Computed values

Calculations on the Si impurity on the (111) surface of cubic Al [Fm-3m, #225] (Si adsorbed at a threefold hcp site on the terrace, one every 8.5 Å along the step direction, unreconstructed (332) vicinal with 13.1 Å wide terraces and close-packed type-B steps (triangular microfacets)) with GGA-PBEsol yield a Δz above the unrelaxed top layer of the terrace of 1.77 Å and a closest Si-Al contact of 2.47 Å.
With GGA-PBEsol, we obtain for the Mg impurity on the (110) surface of cubic Mo [Im-3m, #229] (unreconstructed vicinal (5 4 -1) surface, steps along [1-11], terrace width 11.5 Å, one Mg per 8.1 Å of step length, Mg substituting for a surface-layer Mo atom in the middle of the terrace) a Δz above the unrelaxed top layer of the terrace of 0.42 Å and a closest Mg-Mo contact of 2.85 Å.
Calculations on the solute Ag on the (111) surface of Ir [Fm-3m] (unreconstructed, with the B step (close-packed, with a triangular microfacet), on the vicinal (332) surface with terraces 12.5 Å wide, one Ag per 8.1 Å of step, with Ag as an adatom on the terrace, in an fcc hollow) with GGA-PBEsol yield a Δz above the unrelaxed top layer of the terrace of 2.12 Å and a closest Ag-Ir contact of 2.70 Å.
With GGA-PBEsol, we obtain for an atomic I adsorbate on the (111)-oriented surface of cubic Cu [Fm-3m, #225] (unreconstructed (557) vicinal, 12.4 Å wide terraces bounded by close-packed A steps (square microfacets), I in mid-terrace hcp hollows with 3 bonds to terrace Cu, adsorbates 7.6 Å apart parallel to the steps) a Δz above the unrelaxed top layer of the terrace of 2.17 Å and a closest I-Cu contact of 2.63 Å.